DFT results

1. Sc<sub>2</sub>O<sub>2</sub>(TeO<sub>3</sub>) [P2<sub>1</sub>/c]: hybrid DFT (HSE06) computed E<sub>g</sub>^dir 5.08 eV, computed band-gap energy (incl. SOC) 4.92 eV
2. Ag4HgGe2S7 [Cc]: hybrid DFT (HSE06) computed E<sub>g</sub>^dir 1.73 eV, computed band-gap energy (incl. SOC) 1.65 eV